DFT results

When Co2MnNb [Fm-3m] is calculated with r2SCAN meta-GGA, the lowest plasma frequency of any direction is 3.89 eV, the highest plasma frequency of any direction is 3.89 eV, the plasma frequency along a is 3.89 eV, the plasma frequency along b is 3.89 eV, the plasma frequency along c is 3.89 eV and the root-mean-square Fermi velocity is 3.88 10⁵ m/s. We ran r²SCAN+rVV10 on Ag2CsGaRb2S4 [P21/c] and found that its volume is 30.6 Å³/atom. When Bi6Sb2SeSn [C2] is calculated with r²SCAN+rVV10, the bulk modulus is 41 GPa. When CaCo5O10 [P-1] is calculated with r²SCAN+U, the density is 5.46 g/cm³ and the energy above competing phases is 45 meV/atom.